TPSS gives Nb3ON2 (space group P4/mmm, #123) (remark: doubtful: it includes the strain energy of another functional's geometry) a NbO–NbN mixing energy (Pm-3m endmembers as reference) of -81.59 meV/atom.